Simulation summary

4H-SiC, cobalt interstitial defect, 4H polytype, charge -1, atom: Si with 4 C at 1.88 to 1.95 Å and 1 Co at 2.22 Å, 2.2 Å from the defect
functional: r2SCAN
Bader charge of Si (ground state): 2.66 e
change in the Bader charge of Si (from the perfect crystal): -0.07 e